| Crystal | System | Functional | Remark | Result |
|---|---|---|---|---|
| hydroxylated (111) surface of MgO with a bridging OH coverage of 13.1 nm⁻² | surface O atom (bonded to 2 H and 3 Mg; donating an H bond to Cl, donating an H bond to O; 0.2 Å above the adsorbate-free surface's top heavy atom) beside intact adsorbed TiCl4, surface coverage 1.09 nm⁻² | r²SCAN+rVV10 | a bond of the surface opens | min. O-H bond distance 0.99 Å; d_max(O–H) 1.01 Å; min. O-Mg bond distance 2.14 Å; d_max(O–Mg) 2.35 Å; H-to-acceptor separation in the H bond donated to chlorine 1.92 Å; H-to-acceptor separation in the H bond donated to oxygen 1.88 Å |
| distorted cubic TaN(100) without adsorbates | O atom (bonded to 2 H, and to Ta of the surface) of intact adsorbed H2O, surface coverage 0.65 nm⁻² | r²SCAN+rVV10 | the thin slab distorts; the surface is metastable, as it has a lower form; at best metastable, as a reacted form is lower | min. O-H bond distance 0.97 Å; d_max(O–H) 0.98 Å; O–Ta bond length to the surface 2.26 Å; height z (z = 0 at the top heavy atom of the adsorbate-free surface) 1.6 Å |
| amorphous HfO2 with 6.7 OH per nm² | surface O atom (bonded to 2 H and Hf; donating an H bond to F, donating an H bond to O; 1.2 Å below the adsorbate-free surface's top heavy atom) beside intact adsorbed BF3, coverage 0.84 per nm² | r²SCAN+rVV10 | one small patch, and a learned potential made the glass; a bond of the surface opens | min. O-H bond distance 0.98 Å; d_max(O–H) 1.02 Å; O-Hf bond distance 2.16 Å; H-to-acceptor separation in the H bond donated to oxygen 1.57 Å; H-to-acceptor separation in the H bond donated to fluorine 1.70 Å |
| monoclinic ZrO2(-111) hydroxylated to 4.5 bridged OH groups/nm² | surface O atom (bonded to 2 H and Zr; donating an H bond to O; 0.9 Å above the adsorbate-free surface's top heavy atom) beside reacted acetic acid (split into C2H3O2 (on Zr) and H (on O)), surface coverage 0.75 nm⁻² | r²SCAN+rVV10 | other products may be lower | min. O-H bond distance 0.97 Å; d_max(O–H) 1.00 Å; O-Zr bond distance 2.27 Å; H-to-acceptor separation in the H bond donated to oxygen 1.66 Å |